{"formula": "freestanding HfO2 membrane with (111) faces and 8 cation layers, derived from the centrosymmetric Pbcn polymorph", "case": "hkl relative to a 4.9 Å × 5.7 Å × 5.2 Å cell, unpassivated", "xc": "r²SCAN+rVV10", "remark": "not checked against measurements; the k-mesh can miss a band edge", "mean ionization potential (IP) of the top and bottom surfaces [eV]": 7.04, "electron affinity E_vac − EC (avg. of both sides) [eV]": 2.52, "computed bandgap (counting any surface states) [eV]": 4.52}
{"formula": "isolated slab with 5 metal-atom layers built from bulk P21/c ZrO2 in the (111) orientation", "case": "2 N substituted for 3 O, 1× per 49 Å² surface cell on each side", "xc": "one-shot HSE06 on r²SCAN+rVV10 orbitals and geometries", "remark": "not checked against measurements; the k-mesh can miss a band edge", "mean ionization potential (IP) of the top and bottom surfaces [eV]": 6.89, "electron affinity E_vac − EC (avg. of both sides) [eV]": 1.92, "computed bandgap (counting any surface states) [eV]": 4.97}